First-principles data

1. 4H-SiC (space group P63mc), P on C's site next to Sc on Si's site, 4H polytype, charge +1, spin 1/2, on the quasi-cubic site of C and the quasi-cubic site of Si, about Cs symmetry: PBEsol on HSE06 geometries total spin population on the C atoms 0.83 electrons, total spin population on the P atoms 0.01 electrons, total spin population on the Sc atoms 0.08 electrons, total spin population on the Si atoms 0.08 electrons